First-principles data

monoclinic LiCaGdS₃ in C2/m / r2SCAN / average Bader volume per Li atom 3.7 Å^3 / average Bader volume per Ca atom 14.0 Å^3 / average Bader volume per Gd atom 16.2 Å^3 / average Bader volume per S atom 31.8 Å^3
Ti3NbCo2 in P4/mmm / r2SCAN / V/N 15 Å³ per atom
orthorhombic Sc₆ZnGa₅ in Cmmm / r2SCAN / average partial charge on scandium by Bader partitioning 1.38 e / average partial charge on zinc by Bader partitioning -1.09 e / average partial charge on gallium by Bader partitioning -1.44 e
orthorhombic CrRuO₄ in Cmmm / r²SCAN+U / ratio of absorption cross-section to particle volume for a small sphere suspended in water at wavelengths of 400 to 700 nm 14 μm²/μm³ / ratio of absorption cross-section to particle volume for a small sphere suspended in water at wavelengths of 700 to 1350 nm 10 μm²/μm³